Simulation summary

hafnia in Pca2₁, N_O–Ti_Hf center, charge 0, spin 1/2, on the O site with 3 Hf at a mean 2.10 Å, about C1 symmetry, nucleus: O with 2 Hf at 2.04 to 2.14 Å and 1 Ti at 2.07 Å, 2.61 Å from the atom with the most spin by r2SCAN on HSE06 geometries (remark: this charge is never the stable one; the electron may be partly the host's own) => quadrupole coupling eQVzz/h of ¹⁷O 1.63 MHz, net spin on the atom (in its Voronoi cell) 0.041 electrons